HSE06-D3(BJ)//r2SCAN+rVV10 gives the reaction Ru(tmm)(CO)3 → Ru(tmm)(CO)2* + CO (Ru(tmm)(CO)3 = tricarbonyl(trimethylenemethane)ruthenium) at a full inhibitor layer of butanethiol (bound by BuSH + OH* → C4H9S* + H2O; 2.7 per nm²), less one molecule per cell, on OH-terminated amorphous TiO₂ (4.1 OH nm⁻²) (supercell area of 1.46 nm²) (remark: not checked against measurements; from a constrained structure, not a true saddle; one patch of a glass that a learned potential made) a transition-state energy relative to the separated reactants of 1.25 eV, a barrier height measured from the adsorbed state of 1.94 eV and a ΔE‡ shift of the TS level by the inhibitor (inhibited − uninhibited, best site on each) of 0.45 eV. rev-vdW-DF2//r2SCAN+rVV10 gives AlMe3 adsorbed on fluorinated bixbyite In2O3(111), with 3.4 bridging F per nm² (coverage 0.56 × 10¹⁴ cm⁻², molecular state) (remark: not checked against measurements; counts from the monomer, though the vapour can be largely dimers; at best metastable, as a reacted form is lower in r2SCAN+rVV10) an electronic adsorption energy ΔE_ads, exothermic negative of -1.62 eV. PBEsol predicts that rutile-phase TiO₂ with 5 substitutional Zr on the Ti sublattice per 8-formula-unit supercell (one quasi-random cell, stress-free, space group Imm2, the ideal rutile cell's axes a ≤ b, single domain at 0 K and fixed strain) (remark: the same calculation in r2SCAN+rVV10 missed its lab check; the cell is polar, so this may be a frozen ferroelectric's response; undoped rutile TiO2 comes out much too soft) has a smallest eigenvalue of the static dielectric tensor of 33.6, a second-largest principal static dielectric constant of 59.7 and a static dielectric constant ε_s (largest principal component) of 61.0. rev-vdW-DF2 gives solid Ru(C4H6)(CO)3 (C4H6 has SMILES C=CC=C) (molecular crystal, space group Pnma, 4 formula units per primitive cell, hypothetical packing copied from the Fe analogue) a mass per unit volume of 1.978 g cm⁻³, a minimum lattice parameter, min(a, b, c) of 6.377 angstrom, a second-shortest cell length of 11.009 angstrom and a largest of the lattice parameters a, b and c of 11.443 angstrom. r2SCAN predicts that a Ga atom (neighbours O at 1.87, 1.88, 1.90 and 1.98 Å; nearest metal Zn at 3.05 Å) in amorphous In-Ga-Zn oxide (In:Ga:Zn = 4:1:1) (defect-free, quenched sample 1) (remark: not checked against measurements; a learned potential made the glass) has a ΔE_B(Ga 1s, initial state) with respect to the pristine-film Ga average of 0.36 eV. HSE06 gives a near-interface hydrogen interstitial in a-Al₂O₃/bixbyite-In₂O₃(001) (on the a-Al₂O₃ side, 4.9 Å from interface 2, bonds: 1 O at charge +1, 2 Al at charge -1) (remark: one site in one model; this method missed its lab check) a U_eff (q = 0) of -3.03 eV. r2SCAN+rVV10 gives CF3 adsorbed on bare Co(0001) (coverage 1.19 per nm², intact) a net charge of the adsorbed species by Bader partitioning of -0.54 e, a work function change upon adsorption of 0.35 eV and an adsorbate magnetic moment, Hirshfeld spin analysis, magnitude of 0.05 μB. scalar-relativistic r2SCAN gives an isolated pair of neutral Ru and Bi atoms (lowest electronic state found, head-on collision, by centre-of-mass energy) (remark: not checked against measurements) a r_min at 300 eV of 1.009 angstrom, a r_min at 1000 eV of 0.755 angstrom and a r_min at 3000 eV of 0.553 angstrom. HSE06 (relaxed in HSE06) gives the O₂ interstitial in amorphous Ga-Zn oxide with a cation ratio of Ga:Zn = 1:5 (at a site beside a void where it rests at charge 0 as a triplet O2 molecule, with O bonded to Zn at 2.29 Å, and O bonded to Zn at 2.44 Å, Fermi level at the conduction band minimum, against O2 gas) (remark: a learned potential made the glass; not checked against measurements, and a related check on crystals missed; without dispersion; one site in one model; includes a lasting rearrangement of the glass) a charged-state formation energy (q = -2) of -0.26 eV. PBE0-D3(BJ)/SMD//B3LYP-D4 gives the wet-etch step in which HF in water breaks the Si-C bond of the SiC or SiCO model cluster Si(OH)₃-C(SiH₃)₃ (3 additional explicit water molecules, 1 M etchant, associative mechanism) (remark: this method missed its lab check; the change with temperature is unreliable; rough, as its top isn't a saddle) a decadic logarithm of the Eyring–Polanyi rate per bond in s⁻¹ at 80 °C with etchant at 1 mol dm⁻³ of -3.7. r2SCAN+rVV10//rev-vdW-DF2 gives the F-transfer step from adsorbed AlF₂ to the Mo(111) surface, AlF₂* → AlF* + F* (remark: this method puts whole depositions too far uphill) a ΔE_r (each adsorbed species calculated separately) of 0.50 eV. harmonic transition-state theory on optB88-vdW//rev-vdW-DF2 gives the elementary step Ta(NH₂)(HF)F₃(ad) → Ta(NH₂)F₃(ad) + HF(ad) on ε-TaN(10-11) terminated by N atoms (remark: the same calculation in rev-vdW-DF2 missed its lab check on barriers; freeing the products takes more than this barrier; a reactant or product has no intact minimum) a log10 of the forward rate constant in s⁻¹ at 200 °C of 11.6, a log10 of the forward rate constant in s⁻¹ at 300 °C of 11.8 and a log10 of the forward rate constant in s⁻¹ at 400 °C of 12.0.